Calculated properties

At the r²SCAN+rVV10 level, the etch step CH3F(g) → CH3 (on 2 Ni) + F (on 1 Si) (CH3F breaking its C-F bond) on clean NiSi(010) (Pnma setting, b the shortest axis) (1.13 nm² cell) (remark: not checked against measurements; the surface is metastable, as it has a lower form) shows an intrinsic barrier from the adsorbed state of 0.55 eV, an E_TS relative to the separated reactants of 0.19 eV, a reverse barrier of 2.44 eV and an E_a,overall (largest rise from any state to a later one) of 0.55 eV.
According to DFT (PBEsol), the band of the Si-O stretch of OH bonded to Si (the lower in wavenumber of 2 such; one mode per cell) at the reacting site after the step O-SiH2I* + H2O → O-SiH2(OH)* + HI (earlier: SiH2I2 binds at O-H and loses I as HI) on low-cristobalite SiO₂(101) (single-silanol coverage: 4.9 nm⁻²) (1.6 nm² cell) (remark: not checked against measurements; the product may have lower forms) has an absolute IR intensity A per cell (E-field perpendicular to the surface) of 19 km/mol.
At the HSE06 hybrid DFT level, Hg substituting for Zr (HgZr) in baddeleyite (zirconium(IV) oxide) (in its lowest form at each charge) (remark: not checked against measurements) shows a hydrostatic strain-induced shift in formation energy for charge state q = -2 at ΔV/V = -1.5%, with E_F at the valence band maximum of 184 meV, a hydrostatic strain-induced shift in formation energy for charge state q = -2 at ΔV/V = +1.5%, with E_F at the valence band maximum of -174 meV, a strain-induced shift in formation energy under -2% in-plane biaxial strain on (001), q = -2, E_F = E_VBM of 527 meV, a strain-induced shift in formation energy under +2% in-plane biaxial strain on (001), q = -2, E_F = E_VBM of -458 meV, a change in defect formation energy at -1% strain under uniaxial stress along [100], charge state -2, Fermi level at the VBM of 109 meV and a change in defect formation energy at +1% strain under uniaxial stress along [100], charge state -2, Fermi level at the VBM of -117 meV.
According to scalar-relativistic r²SCAN, a free pair of neutral bromine and silver atoms (lowest electronic state found, spin-unrestricted) has a ⟨S²⟩ value at R = 2.2 Å of 0.00.
According to LC-ωPBE-D3(BJ)/SMD//B3LYP-D4, the formation of Si(OH)₃(OS(O)₂(OH)) and H₂O from H₂SO₄ and Si(OH)₄ in water (undissociated molecules at 1 mol/L in pure water, no explicit solvent) (remark: checked against only a few measurements) has a free energy of reaction ΔG_r (T = 25 °C) of 12.9 kJ mol⁻¹.
According to ωB97X-D3(BJ), the gas-phase reaction WF6 + Si(CH3)(OSiH3)3 → W(CH3)F5 + SiF(OSiH3)3 (second reactant: a molecular model of a methyl; surface modeled: a low-k organosilicate) has an entropy of activation at 298 K and 1 bar (singlet pathway, from separated reactants) of -203.0 J/(mol K) and a ZPE(TS) − ΣZPE(isolated reactants) for the singlet path of 6.6 kJ mol⁻¹.
At the RPBE on rescaled r²SCAN geometries level, Hᵢ diffusion in AlTa₂C (P6₃/mmc) (remark: not checked against measurements) shows a migration barrier for 3D diffusion without ZPE correction of 2.46 eV and an E_m for 3D diffusion (incl. r2SCAN ZPE) of 2.56 eV.
According to ωB97M-V//PBE0-D3(BJ), the gas-phase reaction Ge(NiPr2)4 → GeH(NiPr2)3 + iPrN=CMe2 (remark: not checked against measurements) has a ΔH(298 K) of reaction of 17.9 kJ mol⁻¹, a Gibbs free energy of reaction at 298 K and 1 bar of -56 kJ mol⁻¹, a Gibbs free energy of reaction at 500 K and 1 bar of -104 kJ mol⁻¹ and a Gibbs free energy of reaction at 700 K and 1 bar of -151 kJ mol⁻¹.
According to B2GP-PLYP-D3(BJ)//ωB97X-D3(BJ), electron capture by gaseous La(CF₃)₂ with loss of CF₃ and rearrangement of the resulting La(CF₃)⁻ ion (remark: not checked against measurements; the neutral has a lower form) has a 0 K thermochemical threshold energy of 0.73 eV.
According to LAK with a full core hole on r²SCAN geometries, an O atom (neighbours In at 2.11 Å (which has 5 O), In at 2.14 Å (6 O), In at 2.18 Å (6 O), In at 2.31 Å (4 O); 2.59 Å from the defect) at an O vacancy (charge 0; the missing O was bonded to 4 In; nearest metals In at 1.9 Å, In at 2.0 Å, In at 2.6 Å, In at 2.6 Å and In at 3.6 Å) in non-crystalline In–Ga–Zn oxide with [In]:[Ga]:[Zn] = 3:1:1 (remark: such values missed their lab check; a learned potential made the glass) has an O K-edge XANES onset shift (same atom, with defect minus without) of -0.12 eV and a change in oxygen K-edge X-ray absorption centroid energy from that of the same atom without the defect of 0.09 eV.
At the r2SCAN meta-GGA level, a substitutional fluorine impurity (F_O) in amorphous InGaZnO₄ prepared by melt quenching at 270 K/ps (remark: a learned potential made the glass; not checked against measurements; the sites that gave a value needn't be typical) shows a SD over sites of the energy of incorporation from ½F₂ into an existing oxygen vacancy (charge 0 before, +1 after, Fermi level at the conduction band edge) of 0.40 eV and a SD over sites of the energy of incorporation from ½F₂ into an existing oxygen vacancy (charge +2 before, +1 after, Fermi level at the conduction band edge) of 0.50 eV.
At the scalar-relativistic r²SCAN level, a free pair of neutral krypton and lutetium atoms (lowest electronic state found, positive if the Lu end is positive) shows a dipole moment at a separation of 0.8 Å of -2.22 D, a dipole moment at a separation of 0.9 Å of -1.49 D, a dipole moment at a separation of 1 Å of -1.97 D, a dipole moment at a separation of 1.1 Å of -1.69 D, a dipole moment at a separation of 1.2 Å of -1.25 D and a dipole moment at a separation of 1.3 Å of -0.05 D.
At the r2SCAN meta-GGA level, CuNbTe2 (P21/m) (r2SCAN structure, axes b < a < c) shows an average Fermi velocity of 3.45 ×10⁵ m/s.
According to B2GP-PLYP-D3(BJ)//ωB97X-D3(BJ), the gas-phase dissociative electron attachment e⁻ + SnCl3(OtBu) → SnCl3⁻ + OtBu (remark: not checked against measurements) has a 0 K thermochemical threshold energy of -0.86 eV.
At the r²SCAN+rVV10 level, Pca2₁ ZrO₂ with 6.25% Y on cation sites, compensated by vacancies on 1.56% of O sites ((001) film at -1% biaxial strain, one quasi-random Zr30Y2O63 cell) (remark: not checked against measurements) shows a calculated VBM–CBM gap (counting any defect levels) of 3.74 eV.
At the HISS level, V_O defect in amorphous Ga-Zn oxide, Ga/Zn = 1/2 (156-atom sample no. 6) (remark: a learned potential made the glass; not checked against measurements) shows a percolation barrier for migration, referenced to the deepest site, charge +2 of 1.18 eV.
At the ωB97M-V//ωB97X-D3(BJ) level, the gas-phase dissociation GaMe2Cl⁺ → GaMeCl + CH3⁺ (remark: not checked against measurements) shows a dissociation energy at 0 K of 3.53 eV.
At the r²SCAN+rVV10 level, a pseudomorphic V film on Ti(0001) (3 monolayers) (remark: the slab's magnetism may be an artefact) shows an E_vac − E_F of 3.67 eV, a minimum first-layer–substrate Ti distance of 2.59 Å, a top-layer spin magnetic moment per atom (Hirshfeld, absolute value) of 2.31 μB and a first moment of the top layer's d-projected DOS relative to E_F of 0.75 eV.
At the HSE06 hybrid DFT level, oxygen interstitial (O_i) in a-In-Ga-Zn-O with In:Ga:Zn = 2:1:2 (at a site where it rests at charge 0 as a peroxide ion, with O bonded to Zn at 1.94 Å, Zn at 1.95 Å, and O bonded to Ga at 1.90 Å, Zn at 2.10 Å) (remark: a learned potential made the glass; not checked against measurements, and a related check on crystals missed; one site in one model) shows a (0/-2) charge transition level above the VBM of 1.61 eV.
At the RPBE//rev-vdW-DF2 level, BH₂OH* → BH₂* + OH* on W(110) shows an activation barrier relative to the adsorbed reactant of 0.72 eV and a saddle-point energy with respect to the gaseous reactant of -0.94 eV.
According to transition-state theory on r²SCAN+rVV10, H2 adsorbed on AlN(0001), with NH2 on three in four of the top Al atoms and NH3 on the rest, carrying the product of N-H* + Mo(NtBu)2(NMe2)2 → N-Mo(NtBu)2(NMe2)* + HNMe2 (1.00 nm² cell, gas at 10 Pa) (remark: not checked against measurements; the polar slab has an unscreened field; the precursor's own reaction is doubtful) has a lg θ_eq for molecular adsorption at 250 °C, with no reactions considered of -6.4.
According to B2GP-PLYP-D3(BJ)//ωB97X-D3(BJ), the gas-phase dissociative electron attachment e⁻ + MeNO2 → CH2NO2 + H⁻ (parent molecule: nitromethane) (remark: not checked against measurements) has a 0 K thermochemical threshold energy of 3.70 eV.
According to DFT-LDA, wurtzite ZnO with Na on 8.33% of the cation sites and In on 8.33% of the cation sites (stress-free, one quasi-random Zn40Na4In4O48 cell) (remark: not checked against measurements; the gap is narrow, which makes responses unsure) has a piezoelectric coupling coefficient k_t^2 of 9.6 %.
At the binary-encounter-Bethe (BEB) theory on Hartree-Fock orbitals with an ωB97M-V threshold level, gaseous Mo(CO)4(PH3) (name: tetracarbonyl(phosphine)molybdenum) (remark: not checked against measurements; Hartree-Fock's electronic state may differ from DFT's) shows a 50 eV total electron ionisation (EI) cross-section of 19.2 Å², a 70 eV total electron ionisation (EI) cross-section of 20.7 Å², a 100 eV total electron ionisation (EI) cross-section of 20.5 Å², a 200 eV total electron ionisation (EI) cross-section of 16.9 Å², a 500 eV total electron ionisation (EI) cross-section of 10.2 Å² and a 1000 eV total electron ionisation (EI) cross-section of 6.26 Å².